Crystal & Symmetry & System & Functional & Result \\
\hline
orthorhombic molybdenum mononitride & Pnma, No. 62 & cadmium interstitial migration, axes b < c < a & r2SCAN meta-GGA & Bader charge of Cd (at the transition state) 0.74 e; magnetic moment of Cd (at the transition state) 0 μB; relaxation volume (at the transition state) 34.8 Å³; shortest Cd-N distance (at the transition state) 2.09 Å; shortest Cd-Mo distance (at the transition state) 2.53 Å \\
zinc-blende cadmium(II) telluride & F-43m, No. 216 & Ru(Cd) center, charge +2, atom: Cd with 4 Te at 2.81 to 2.97 Å, 4.6 Å from the defect & r2SCAN meta-GGA & Bader charge of Cd (ground state) 0.59 e; change in the Bader charge of Cd (from the perfect crystal) -0.01 e \\
cubic trimolybdenum silicide & Pm-3n, No. 223 & cadmium diffusion via vacancies, substitutional on the Mo site, paired with V_Mo & r2SCAN meta-GGA & Bader charge of Cd (at the transition state) -0.03 e; magnetic moment of Cd (at the transition state) 0 μB; relaxation volume (at the transition state) 3.0 Å³; shortest Cd-Mo distance (at the transition state) 2.63 Å; shortest Cd-Si distance (at the transition state) 2.65 Å \\
cubic nickel disilicide & Fm-3m, No. 225 & Cd(Ni) center & r2SCAN meta-GGA & Bader charge of Cd -0.26 e; magnetic moment of Cd 0 μB; shortest Cd-Si distance 2.55 Å \\
cubic trinickel silicide & Pm-3m, No. 221 & cadmium interstitial migration & r2SCAN meta-GGA & Bader charge of Cd (in the lowest state) 0.29 e; magnetic moment of Cd (in the lowest state) 0.01 μB; relaxation volume (in the lowest state) 27.7 Å³; shortest Cd-Ni distance (in the lowest state) 2.55 Å; shortest Cd-Si distance (in the lowest state) 2.68 Å \\